r2SCAN+rVV10 predicts that tetragonal (P4mm) BaTiO$_3$(001) sandwiched between SrO-terminated SrRuO$_3$(001) electrodes under short-circuit conditions (13 cation planes thick, ending in TiO2, cubic perovskite SrRuO3 strained to fit the film, abrupt single-domain model, at the interface that the polarization points away from) (remark: not checked against measurements) has an areal density of Ti(film)–Sr(electrode) contacts of 25.4 per nm², a closest Ti(film)···Sr(electrode) contact of 3.40 angstrom, an average length of interfacial contacts between Ti atoms of the film and Sr atoms of the electrode of 3.40 angstrom, an areal density of Ba(film)–Sr(electrode) contacts of 6.4 per nm², a closest Ba(film)···Sr(electrode) contact of 3.90 angstrom and an average length of interfacial contacts between Ba atoms of the film and Sr atoms of the electrode of 3.90 angstrom.